Computed values

zinc-blende GaAs in F-43m, Ga on As's site next to O on As's site, charge 0, spin 1/2, about C1 symmetry, nucleus: As with 4 Ga at 2.45 to 2.50 Å, 4.04 Å from the atom with the most spin | HSE06 | quadrupole coupling eQVzz/h of ⁷⁵As 17.2 MHz | field-gradient asymmetry η 0.80 | net spin on the atom (in its Voronoi cell) 0.060 electrons | net s spin on the atom (in its PAW sphere) 0.003 electrons | net p spin on the atom (in its PAW sphere) 0.031 electrons | net d spin on the atom (in its PAW sphere) 0.001 electrons
initially bare hexagonal La2O3(0001), after adsorbing 5.8 HCl per nm², 1.20 nm² cell | r²SCAN+rVV10 (remark: a rebuilt layer, which a real surface needn't reach; from a provisional projection) | mean ICOHP of the intact back bonds to La before the modification (surface O bonded to 1 H of the added atoms) -2.67 eV | mean ICOHP of the intact back bonds to La after the modification (surface O bonded to 1 H of the added atoms) -1.92 eV
niobium nitride (NbN) in #187, Li impurity, element-rich limits at μ_i = μ_i(pure element) or where a vacancy formation energy reaches zero, other compounds neglected | PBEsol on r²SCAN geometries (remark: not checked against measurements) | equilibrium activation energy of diffusion as an interstitial, from its most stable site (Nb-rich) 5.33 eV | equilibrium activation energy of diffusion as an interstitial, from its most stable site (N-rich) 7.99 eV
decomposition of SiH3N(CH3)2* to N(CH3)2* + SiH3* on C54-structured TiSi2(111) with Si termination and a precoverage of 8.8 CH3/nm², slab cell with a surface area of 1.36 nm² | r²SCAN+rVV10//rev-vdW-DF2 (remark: the same calculation in rev-vdW-DF2 missed its lab check on clean surfaces' barriers; the barrier may be far too high, as the path may not begin at the reactant's lowest pose; the surface itself rearranges; the layer rearranges into a higher form than its reference, and a lower one may exist; may include a further rebuilding of the surface; the barrier may be far too high, as the top wasn't joined to the reactant; no saddle, as the path falls straight to the products) | energy of the proposed path's top relative to the gas-phase reactant 1.78 eV
cleavage of the Si–N bond of the silicon nitride cluster model Si(NH2)3-NH2 by HF in aqueous solution, no extra explicit H2O, [etchant] = 1 M, alternative associative pathway, not the lowest found | r²SCAN-D4/SMD//B3LYP-D4 (remark: this method missed its lab check; ωB97M-V's Si-N barriers are far below those from measured etch rates) | Gibbs energy barrier at 25 °C (largest rise from the reactants or any minimum reached first) 39.7 kJ/mol
clean (110) surface of molybdenum, N atom (bonded to 3 C and Al) of intact adsorbed AlH3(NMe3), surface coverage 0.89 nm⁻² | r²SCAN ΔSCF on r²SCAN+rVV10 geometries (remark: its lab check passed, but had no case like this; at best metastable, as a reacted form is lower; the hole is probably overscreened in this small cell) | core-level N 1s binding energy (from the Fermi level, calibrated to one measured line) 402.11 eV
Ir(111)-(2×2) with 0.25 ML of O in fcc sites, F atom (bonded to Si, and to Ir of the surface) of intact adsorbed SiMe3F, surface coverage 0.98 nm⁻² | r²SCAN ΔSCF on r²SCAN+rVV10 geometries (remark: its lab check passed, but had no case like this) | core-level F 1s binding energy (from the Fermi level, calibrated to one measured line) 685.48 eV
gallium antimonide (GaSb) in #216, under uniaxial tension along [211], all other stress components relaxed | r²SCAN | transverse strain (along [01-1], at 15% tensile strain) -2.6 % | transverse strain (along [01-1], at 17.5% tensile strain) -2.8 % | transverse strain (along [01-1], at 19.1% tensile strain) -2.9 % | transverse strain (along [01-1], at 20% tensile strain) -2.9 % | transverse strain (along [01-1], at 21.2% tensile strain) -3.0 % | transverse strain (along [01-1], at 22.5% tensile strain) -2.9 %
a-InZnO (In:Zn = 1:3), Zn atom (with a share of the trapped electrons; neighbours O at 1.91, 1.99 and 1.99 Å; nearest metal In at 2.62 Å; 4.74 Å from the defect) at interstitial H (charge -1; as a hydroxyl; nearest metals Zn at 2.3 Å, Zn at 2.5 Å, Zn at 2.7 Å, In at 2.7 Å and In at 2.7 Å) | r²SCAN (remark: such values missed their lab check; a learned potential made the glass; it may ionize in a larger cell; metals trap two of the electrons, and in HSE06 such forms are almost never as stable as charge +1; the sign means little, as η is near 1) | quadrupole coupling C_Q of ⁶⁷Zn 20.9 MHz | field-gradient asymmetry η 0.88
Ge-doped Zn2SnO4 (P4122), 6.25% Ge_Zn, 1.5×10²¹ cm⁻³, dopants: neutral and periodic, site neighbors: 4 O, lattice: undoped r2SCAN, site symmetry: 2, SOC: off | HSE06 on r²SCAN geometries (remark: not checked against measurements; another form is close in energy, and other methods may prefer it) | band velocity relative to the undoped band's (corrected for the array's band folding, conduction band, at the level that one electron per dopant would reach) 0.89 | spectral weight kept by the unfolded band (conduction band, at the level that one electron per dopant would reach) 79 % | share of the band on Ge (conduction band, at the level that one electron per dopant would reach) 3.6 % | share of the band on the replaced atom before doping (conduction band, at the level that one electron per dopant would reach) 1.9 %
O interstitial located at the Sigma 11 (113)[1-10] symmetric tilt boundary in fluorite CoSi2, area per solute atom of 0.94 nm² | PBEsol (remark: not checked against measurements; it's nearly two separate defects in one place; on the faces it's nearly two separate defects; the fracture surfaces are metastable) | Rice-Wang change in the work of separation per solute atom (negative if embrittling) (solute at its most stable site on either fracture surface) -1.58 eV
rutile TiO2 in P42/mnm, Ni on Ti's site, net spin 1 μB at charge -1 and 2 μB at charge -2 | HISS (remark: depends on the cell's size; such values missed their lab check) | emission width at 0 K (electron capture at charge -1) 0.65 eV